{"formula": "Sn₂ZnAu₂Cu₂Ni₂Ba", "sg": "#71", "xc": "the learned potential PET-OMATPES, at its own relaxed structure and not DFT's", "V_0 (MLIP-relaxed structure) [Å³/atom]": 19.13, "MLIP formation energy (MLIP-relaxed structures) [eV/atom]": -0.332, "formation energy with respect to competing phases, with relaxations and energies from the same ML interatomic potential [meV per atom]": 65}
{"formula": "VPtSbS₆", "sg": "#2", "xc": "r2SCAN+rVV10", "mass density [g/cm^3]": 5.05, "formation energy with respect to competing phases [meV per atom]": 24, "cohesive energy per atom [eV/atom]": 4.16}
{"formula": "barium oxide (BaO)", "sg": "#216", "xc": "r2SCAN meta-GGA", "high-frequency dielectric constant ε_∞ (r2SCAN)": 3.54, "measured": "BaO (Fm-3m): electronic permittivity = 3.9 (square of refractive index)"}
{"formula": "ScFe₂CaN₃", "sg": "#47", "xc": "r2SCAN meta-GGA", "average volume per atom [Å³/atom]": 12.6}
{"formula": "BiPtLa₂Sb", "sg": "#160", "xc": "r2SCAN+D4", "bulk modulus B [GPa]": 76}
{"formula": "VOF", "sg": "Pmn21", "case": "couplings: orders-hse06, transition: Curie, tesla: 5", "xc": "classical Monte Carlo in a field (on HSE06's couplings and r2SCAN+U's moments)", "peak isothermal entropy change in a 5 T field [J/(kg K)]": 8.3, "volumetric ΔS_max magnitude (0–5 T) [mJ/(cm³ K)]": 36}
{"formula": "Ge7S12F4", "sg": "P-4", "xc": "r2SCAN+rVV10", "computed minimum vertical gap between the valence and conduction bands [eV]": 3.10}
{"formula": "As₂TeS₂", "sg": "#36", "case": "start: r²SCAN", "xc": "GW (G0W0@r2SCAN)", "computed VBM–CBM gap [eV]": 1.77}
{"formula": "Nb3Mn3ZnSi2", "sg": "Pnma", "case": "(111) surface", "xc": "r2SCAN meta-GGA", "E_surf [J m⁻²]": 2.36}
{"formula": "FeNb5O14", "sg": "P-1", "xc": "HSE06 hybrid DFT", "computed minimum vertical gap between the valence and conduction bands [eV]": 3.70, "mass density [g/cm^3]": 4.64, "formation energy with respect to competing phases [meV per atom]": 41}
{"formula": "MgK₂H₄", "sg": "#139", "xc": "r2SCAN meta-GGA", "shear modulus of elasticity [GPa]": 19, "Young modulus [GPa]": 45}
{"formula": "YKSe₂", "sg": "#166", "xc": "HSE06 hybrid DFT", "computed VBM–CBM gap [eV]": 2.77}
{"formula": "Cs₆TeS", "sg": "#44", "xc": "r2SCAN+rVV10", "mass density [g/cm^3]": 3.25, "formation energy with respect to competing phases [meV per atom]": 71, "cohesive energy per atom [eV/atom]": 2.16, "DOS at the Fermi level [per eV per atom]": 0.37}
{"formula": "V7Mn5C4", "sg": "P4/mmm", "case": "double counting: fixed, bands: pbesol, kelvin: 600", "xc": "PBEsol+DMFT at 600 K with a fixed double counting, paramagnetic", "DMFT spectral gap in the paramagnetic state [eV]": 0.0, "mass enhancement m*/m from DFT+DMFT": 1.70, "DMFT-calculated electronic heat capacity coefficient per f.u. [mJ/(mol K²)]": 76.7, "maximum single-axis long-lived local moment of the paramagnetic phase from DMFT [Bohr magnetons]": 0.92, "highest DMFT-calculated instantaneous local moment along the quantization axis [Bohr magnetons]": 2.21}
{"formula": "TiGe2O6", "sg": "Pbcn", "xc": "r2SCAN+U", "shear modulus of elasticity [GPa]": 129, "Young modulus [GPa]": 331}
{"formula": "IrCo₂Mn", "sg": "#47", "xc": "r2SCAN meta-GGA", "mass density [g/cm^3]": 12.26, "formation energy with respect to competing phases [meV per atom]": 86, "cohesive energy per atom [eV/atom]": 5.10, "DOS at the Fermi level [per eV per atom]": 0.81}
{"formula": "PbF2", "sg": "Fm-3m", "xc": "r2SCAN meta-GGA", "shear modulus of elasticity [GPa]": 25, "Young modulus [GPa]": 67, "measured": "shear modulus = 22.43 GPa (fluorite, single crystal, 298 K, Hill average of single-crystal constants, resonance), Young's modulus = 60.6 GPa (β)"}
{"formula": "PdTe₂O₅", "sg": "#15", "case": "(100) surface", "xc": "r2SCAN+rVV10", "ionisation energy [eV]": 4.71}
{"formula": "Au₅La₃Si₂", "sg": "#14", "xc": "r2SCAN meta-GGA", "average volume per atom [Å³/atom]": 23.1}
{"formula": "Ni₉Ge", "sg": "#123", "xc": "r2SCAN meta-GGA", "heat of formation [eV/atom]": -0.09}
{"formula": "NiCrGd₂Si₄", "sg": "#59", "xc": "r2SCAN meta-GGA", "bulk modulus B [GPa]": 112}
{"formula": "CsRbSc6In6(NO2)2F40", "sg": "Pm", "xc": "r2SCAN meta-GGA", "bulk modulus B [GPa]": 44}
{"formula": "BiY₃O₆", "sg": "#73", "xc": "r2SCAN+rVV10", "mass density [g/cm^3]": 6.18, "formation energy with respect to competing phases [meV per atom]": 44, "cohesive energy per atom [eV/atom]": 6.51}
{"formula": "VRu₂O₆", "sg": "#136", "xc": "r2SCAN+U", "remark": "the magnetic order is undecided", "magnetic moment per atom [Bohr magnetons per atom]": 0.11}
{"formula": "Ta₃TiN₆", "sg": "#5", "xc": "r2SCAN meta-GGA", "computed VBM–CBM gap [eV]": 0.00}
{"formula": "WTa₃", "sg": "#123", "case": "(001) surface", "xc": "r2SCAN meta-GGA", "E_surf [J m⁻²]": 2.74}
{"formula": "Sc2RhO5", "sg": "R-3m", "xc": "r2SCAN meta-GGA", "mass density [g/cm^3]": 4.11, "formation energy with respect to competing phases [meV per atom]": 240, "cohesive energy per atom [eV/atom]": 5.99, "DOS at the Fermi level [per eV per atom]": 0.24}
{"formula": "NaSb", "sg": "P21/c", "xc": "r2SCAN+rVV10", "heat of formation [eV/atom]": -0.44, "measured": "formation enthalpy = -15.8 kcal/mol (monoclinic, 298 K)"}
{"formula": "Mg6As", "sg": "P21/m", "xc": "r2SCAN meta-GGA", "average volume per atom [Å³/atom]": 22.6}
{"formula": "Zn2V2O7", "sg": "P-1", "xc": "r2SCAN meta-GGA", "heat of formation [eV/atom]": -2.23}
{"formula": "Cr₂FeNaO₈", "sg": "#12", "xc": "r2SCAN+U", "average volume per atom [Å³/atom]": 13.4}
{"formula": "IrMg₃O₆", "sg": "#148", "xc": "r2SCAN meta-GGA", "shear modulus of elasticity [GPa]": 82, "Young modulus [GPa]": 209}